Simulation summary

Q: What does PET-MAD-S 1.6+D3(BJ) (machine-learned potential) give for Na3As-type lithium phosphide ((11-20)-plane biaxial strain: +2%)?
A: The ΔE vs. the undeformed cell is 3.867 meV per atom and the average in-plane stress (tensile positive) is 2.092 GPa.

Task: estimate the DFT (r2SCAN) result for Ta3Al in P63/mmc.
Answer: volume per atom 18 A^3/atom